clean m-HfO2(-111), surface Hf atom (bonded to 5 O, and to O of the adsorbate; 1.1 Å below the adsorbate-free surface's top heavy atom) beside intact adsorbed EtCOOH, areal coverage of 0.76 per square nanometer; PBEsol ΔSCF on r2SCAN+rVV10 geometries (remark: its lab check passed, but had no case like this; its calibration, in a metal, may not carry over; at best metastable, as a reacted form is lower; a bond of the surface opens; less sure for a transition metal in a compound); Hf 4f7/2 core-level binding energy (CLBE, from the surface's pre-adsorption vacuum level, aligned to one measured peak) 21.15 eV